First-principles data

Task: estimate the PBEsol result for the (100) face of Ga₂AlAs₂Sb (I4̄m2) (8.4 Å slab).
Answer: ionisation energy 4.8 eV

Task: estimate the LDA result for the (112̄0) face of potassium yttrium tetrafluoride (R3̄m) (4.0 Å slab).
Answer: ionisation energy 8.0 eV

Task: estimate the PBEsol result for a 2D form of ordered Hf₀.₇₅Zr₀.₂₅Se₂.
Answer: ionisation energy 5.6 eV

Q: What does revPBE give for the (11-20) surface of Zn2STe (P3m1) (8.1 Å film)?
A: The ionisation energy is 5.4 eV.

Task: estimate the PBE result for the (010) face of Pb₅SSe₂Te₂ (R3m) (8.8 Å slab).
Answer: ionisation energy 4.7 eV

Q: What does PBE give for the (112̄0) face of Cd₃Hg₂S₃Se₂ (R3m) (4.3 Å slab)?
A: The ionisation energy is 5.7 eV.

Q: What does HSE06 give for the (11-20) surface of wurtzite InN (P63mc) (9.0 Å film)?
A: The ionisation energy is 5.9 eV.

Task: estimate the PBE result for the (010) surface of La3LuO6 (Cm) (5.8 Å film) (remark: doubtful: the cell's symmetry or starting geometry may have kept it from a lower structure).
Answer: ionisation energy 3.7 eV

Q: What does PBE give for the (110) face of chalcopyrite cadmium germanium arsenide (4.2 Å slab)?
A: The ionisation energy is 5.3 eV.

Q: What does r2SCAN give for the (100) face of ordered Ge₀.₅Si₀.₅O₂ (P4̄2₁m) (6.5 Å slab)?
A: The ionisation energy is 8.9 eV.

Q: What does HSE06 give for the (010) face of RuAs₄ (P2₁/c) (7.6 Å slab)?
A: The ionisation energy is 5.1 eV.

Task: estimate the rev-vdW-DF2 result for a 2D form of orthorhombic palladium disulfide (Pbca) (2L).
Answer: ionisation energy 5.4 eV

Task: estimate the r2SCAN result for a sheet of InS.
Answer: ionisation energy 6.7 eV

Q: What does LDA give for the (110) face of chalcopyrite silver indium sulfide (I4̄2d) (4.2 Å slab)?
A: The ionisation energy is 6.2 eV.

Q: What does PBE give for the (112̄0) face of ordered GaAs₀.₅Sb₀.₅ (P3m1) (8.4 Å slab)?
A: The ionisation energy is 4.9 eV.

Task: estimate the LDA result for the (10-10) surface of MgZnSe2 (P63mc) (7.2 Å film).
Answer: ionisation energy 6.2 eV